Q: What does r2SCAN+rVV10 give for monoclinic TcSO6F in P2_1/c?
A: The G is 13.7 GPa, the modulus of elasticity in tension is 31.8 GPa, the lateral contraction ratio ν is 0.16, the crystal density is 3.44 g/cc, the bulk modulus −V(∂P/∂V) is 15.0 GPa and the universal anisotropy is 0.59.

Task: estimate the r2SCAN result for monoclinic Y3Ni2Ge4 in C2/m.
Answer: G 56.4 GPa, modulus of elasticity in tension 142 GPa, lateral contraction ratio ν 0.26, crystal density 6.42 g/cc, bulk modulus −V(∂P/∂V) 95.7 GPa and universal anisotropy 0.21

Experiment gives FeTe2 (frohbergite, Pnnm) a density of 8.094 g/cm³ (X-ray).
Task: estimate the r2SCAN result for cubic iron ditelluride in Pa-3.
Answer: G 36.8 GPa, modulus of elasticity in tension 82.4 GPa, lateral contraction ratio ν 0.12, crystal density 6.97 g/cc, bulk modulus −V(∂P/∂V) 36.0 GPa and universal anisotropy 0.01

Q: What does r2SCAN give for tetragonal RhIrIn4 in P4/mmm?
A: The G is 49.6 GPa, the modulus of elasticity in tension is 130 GPa, the lateral contraction ratio ν is 0.31, the crystal density is 9.82 g/cc, the bulk modulus −V(∂P/∂V) is 114 GPa and the universal anisotropy is 0.80.